Simulation summary

r2SCAN meta-GGA run on monoclinic NaZn(CO3)(OH) (space group Pc) finished: percent a-axis strain at 1% volumetric strain = 0.35, axial strain εb (%) at a volume strain of 1% = 0.35, relative change in cell parameter c (%) for a relative volume change of 1% = 0.29
r2SCAN meta-GGA run on orthorhombic lanthanum iron silicide LaFeSi2 (space group Cmcm) (remark: In frozen waves, with the same functional and other k-points, the mode nearest to the one at 158 cm⁻¹ lies at 147, so that frequency is doubtful) finished: percent a-axis strain at 1% volumetric strain = 0.34, axial strain εb (%) at a volume strain of 1% = 0.36, relative change in cell parameter c (%) for a relative volume change of 1% = 0.30
r2SCAN meta-GGA run on orthorhombic barium indium oxide Ba2In2O5 (space group Ima2) finished: percent a-axis strain at 1% volumetric strain = 0.26, axial strain εb (%) at a volume strain of 1% = 0.37, relative change in cell parameter c (%) for a relative volume change of 1% = 0.37
r2SCAN meta-GGA run on orthorhombic lanthanum tantalum oxide LaTaO4 (space group Cmc2_1) finished: percent a-axis strain at 1% volumetric strain = 0.12, axial strain εb (%) at a volume strain of 1% = 0.64, relative change in cell parameter c (%) for a relative volume change of 1% = 0.23
r²SCAN+rVV10 run on trigonal Bi2Ge2S5 (space group P-3m1) finished: percent a-axis strain at 1% volumetric strain = 0.18, relative change in cell parameter c (%) for a relative volume change of 1% = 0.64
r²SCAN+rVV10 run on hexagonal gadolinium nickel telluride Gd6NiTe2 (space group P-62m) finished: percent a-axis strain at 1% volumetric strain = 0.29, relative change in cell parameter c (%) for a relative volume change of 1% = 0.42
r2SCAN meta-GGA run on Mg(HSeO3)2 (space group P21/c) finished: percent a-axis strain at 1% volumetric strain = 0.30, axial strain εb (%) at a volume strain of 1% = 0.47, relative change in cell parameter c (%) for a relative volume change of 1% = 0.24
r²SCAN+U run on monoclinic VO2 (space group P2_1/c) finished: percent a-axis strain at 1% volumetric strain = 0.33, axial strain εb (%) at a volume strain of 1% = 0.38, relative change in cell parameter c (%) for a relative volume change of 1% = 0.31
r2SCAN meta-GGA run on TbMgNi (space group Cmcm) finished: percent a-axis strain at 1% volumetric strain = 0.40, axial strain εb (%) at a volume strain of 1% = 0.45, relative change in cell parameter c (%) for a relative volume change of 1% = 0.15
r2SCAN meta-GGA run on tetragonal Ba2Mn3Sb2O2 (space group I4/mmm) finished: percent a-axis strain at 1% volumetric strain = 0.23, relative change in cell parameter c (%) for a relative volume change of 1% = 0.54
r2SCAN meta-GGA run on Fe2Co3Ge (space group P-3m1) finished: percent a-axis strain at 1% volumetric strain = 0.33, relative change in cell parameter c (%) for a relative volume change of 1% = 0.35
r2SCAN meta-GGA run on monoclinic barium nitride BaN2 (space group C2/c) finished: percent a-axis strain at 1% volumetric strain = 0.35, axial strain εb (%) at a volume strain of 1% = 0.32, relative change in cell parameter c (%) for a relative volume change of 1% = 0.35
r²SCAN+rVV10 run on hexagonal lanthanum silver tin selenide La3AgSnSe7 (space group P6_3) finished: percent a-axis strain at 1% volumetric strain = 0.33, relative change in cell parameter c (%) for a relative volume change of 1% = 0.33
r2SCAN meta-GGA run on Sr3MoO6 (space group P21/c) finished: percent a-axis strain at 1% volumetric strain = 0.32, axial strain εb (%) at a volume strain of 1% = 0.30, relative change in cell parameter c (%) for a relative volume change of 1% = 0.33
r2SCAN meta-GGA run on rhombohedral In2(CN2)3 (space group R-3c) finished: percent a-axis strain at 1% volumetric strain = 0.49, relative change in cell parameter c (%) for a relative volume change of 1% = 0.02
r2SCAN meta-GGA run on tetragonal lithium beryllium phosphide LiBeP (space group P4/nmm) finished: percent a-axis strain at 1% volumetric strain = 0.29, relative change in cell parameter c (%) for a relative volume change of 1% = 0.42
r2SCAN meta-GGA run on monoclinic scandium nickel silicide Sc3NiSi3 (space group C2/m) finished: percent a-axis strain at 1% volumetric strain = 0.33, axial strain εb (%) at a volume strain of 1% = 0.33, relative change in cell parameter c (%) for a relative volume change of 1% = 0.35
r2SCAN meta-GGA run on LiNbO3-type ZnGeO3 (space group R3c) finished: percent a-axis strain at 1% volumetric strain = 0.28, relative change in cell parameter c (%) for a relative volume change of 1% = 0.45
r²SCAN+U run on FeNb2O6 (space group Pbcn) (remark: In frozen waves, with the same functional and other k-points, the mode nearest to the one at 92i cm⁻¹ lies at 106i, so that frequency is doubtful) finished: percent a-axis strain at 1% volumetric strain = 0.29, axial strain εb (%) at a volume strain of 1% = 0.41, relative change in cell parameter c (%) for a relative volume change of 1% = 0.30
r2SCAN meta-GGA run on Mn2CoSn (space group Imm2) finished: percent a-axis strain at 1% volumetric strain = 0.42, axial strain εb (%) at a volume strain of 1% = 0.26, relative change in cell parameter c (%) for a relative volume change of 1% = 0.32
r2SCAN meta-GGA run on orthorhombic iron boride Fe5B2 (space group Cmmm) finished: percent a-axis strain at 1% volumetric strain = 0.28, axial strain εb (%) at a volume strain of 1% = 0.39, relative change in cell parameter c (%) for a relative volume change of 1% = 0.33
r2SCAN meta-GGA run on orthorhombic Ba4B2ON4 (space group Cmce) finished: percent a-axis strain at 1% volumetric strain = 0.30, axial strain εb (%) at a volume strain of 1% = 0.35, relative change in cell parameter c (%) for a relative volume change of 1% = 0.35
r²SCAN+rVV10 run on Sb2Te2Se (space group R3m) finished: percent a-axis strain at 1% volumetric strain = 0.17, relative change in cell parameter c (%) for a relative volume change of 1% = 0.66
r2SCAN meta-GGA run on AlTaO4 (space group Pbcn) finished: percent a-axis strain at 1% volumetric strain = 0.33, axial strain εb (%) at a volume strain of 1% = 0.34, relative change in cell parameter c (%) for a relative volume change of 1% = 0.33